First-principles data

Fe2Pd6Ag, (001) film, about 8 Å thick (on the ordered crystal's own axes), with Ni for the outermost Fe by PBEsol+DMFT => theoretical band gap 0.00 eV